- hexagonal HfZr₂N₃ [No. 187], neutral missing zirconium atom (VZr) (site 3 of 3), 48-atom supercell: r2SCAN mean outward relaxation of the nearest neighbours around the defect 0.095 angstrom, largest displacement of a host atom 0.096 angstrom
- orthorhombic AuCu₂Zn [No. 25], (110) surface, 8.7 Å slab: vdW-DF-C09 calculated band gap 0.00 eV
- BaMgS₂, (001) surface slab, approximately 9 Å thick, indexed in the ordered unit cell, with Sr on the outermost Ba sites: WC CBM depth below vacuum 2.03 eV
- trigonal Mo₃VS₆Se₂ [No. 156], neutral sulfur-on-selenium antisite (S_Se) (site 1 of 2), 36-atom supercell: HSE06+D3(BJ) D(E) averaged from about 0.4 eV below to about 0.4 eV above EF 0.054 states/eV per atom, spin polarisation in the vicinity of the Fermi level 23.84 %, net spin magnetic moment per cell 3.094 μB, largest atomic spin magnetic moment 1.124 μB
- tetragonal Sr₃Nb₂O₇ [No. 139]: PBEsol D(E) averaged from about 0.4 eV below to about 0.4 eV above EF 0.227 states/eV per atom
- monoclinic Y₄SiAsS₂ [No. 10], germanium-on-silicon substitution (GeSi), sublattice concentration 1/4: HSE06 (remark: doubtful) D(E) averaged from about 0.4 eV below to about 0.4 eV above EF 0.185 states/eV per atom
- orthorhombic Rb₂CdSn [No. 63], neutral rubidium self-interstitial (Rbᵢ), 32-atom supercell, referenced to the pure elements: PET-OMat-S (machine-learned potential) formation enthalpy 1.07 eV
- Mn2Au3Al [P4mm], (110) surface, 7.1 Å film: HSE06 work function 4.51 eV
- CaFeO2Cl [C2/m]: PBEsol (remark: not the ground state; doubtful: the moment doesn't fit the electron count, so bands are partly filled on this k-mesh) D(E) averaged from about 0.4 eV below to about 0.4 eV above EF 0.416 states/eV per atom, spin polarisation in the vicinity of the Fermi level -45.57 %, largest atomic spin magnetic moment 3.062 μB
- tetragonal Ti₄N₃ [No. 139]: r2SCAN D(E) averaged from about 0.4 eV below to about 0.4 eV above EF 0.528 states/eV per atom
- monoclinic Bi₂Sb₄Se₃Te₆ [No. 8], 2D sheet, 1-layer: rVV10 CBM effective mass 0.10 m_0
- tetragonal Zr₄CoPd [No. 124], (101) surface, 6.2 Å slab: SG4 (remark: doubtful: it includes the strain energy of another functional's geometry) surface energy σ 1.96 J m-2